DFT results

## the product complex of the gas-phase abstraction Ni(tmeda)Cl2 + OH → Ni(CH3N(CH2)CH2CH2N(CH3)CH3)Cl2 + H2O, doublet; tmeda: tetramethylethylenediamine
PW6B95-D3(BJ)//ωB97X-D3(BJ) results
remark: not checked against measurements; spin-contaminated
enthalpy at 298 K relative to the separated reactants: -182.9 kJ/mol

## the product complex of the gas-phase abstraction RhH(PF3)4 + O → Rh(PF3)4 + OH, triplet
ωB97M-V//ωB97X-D3(BJ) results
remark: not checked against measurements
enthalpy at 298 K relative to the separated reactants: -120.0 kJ/mol